Q: What does SevenNet-0 (machine-learned potential) give for CaCoAgSi2 in I-4m2?
A: The frequency of the lowest Γ-point optical mode (negative values denote imaginary frequencies) is 89.52 cm^-1.

Q: What does SevenNet-0 (machine-learned potential) give for BaPb in P-1?
A: The volume per atom is 41.1 A^3/atom.

Q: What does hybrid DFT (HSE06) give for ordered Ge0.2Sn0.8S0.4Te0.6 in I4/mmm?
A: The volume per atom is 28.1 A^3/atom.

Q: What does DFT (LDA) give for Pt3Cu4Sn in C2/m?
A: The computed band gap is 0.00 eV.

Q: What does SevenNet-l3i5 (machine-learned potential) give for Ag2Zn5Al in Pbam (+3% biaxial strain in the (010) plane, other dimensions held)?
A: The strain energy Es is 12.57 meV/atom and the average of the two in-plane principal stresses (tension taken as positive) is 3.853 GPa.

Q: What does DD-r2SCANH give for CSe2 (carbon diselenide) in Pbcn?
A: The computed smallest valence-to-conduction band gap at the same k-point is 4.298 eV.

Task: estimate the rVV10 result for C3H12AlN in R3m (remark: doubtful).
Answer: harmonic mean of the directional hole effective masses 3.189 mₑ

Task: estimate the rMS-RPBEl result for YRh2P2 in P4/nmm.
Answer: formation energy -1.11 eV atom⁻¹

Task: estimate the DFT-PBEsol result for ordered PbS0.5Te0.5 in R3m (+1% equibiaxial strain in (0001), other strain components zero).
Answer: computed smallest valence-to-conduction band gap at the same k-point 0.499 eV

Q: What does r2SCAN-L give for pyrite-type lithium superoxide?
A: The DOS near EF (about ±0.4 eV) is 1.246 states/eV per atom.

Task: estimate the vdW-DF2 result for BaSrIrMg in R3m (+2.4% isotropic strain within the (0001) plane).
Answer: computed band gap 0.00 eV

Task: estimate the OFR2 result for PdIn2 in Fm-3m.
Answer: DOS near EF (about ±0.2 eV) 0.373 states/eV per atom and avg. Fermi velocity vF 11.74 10⁵ m/s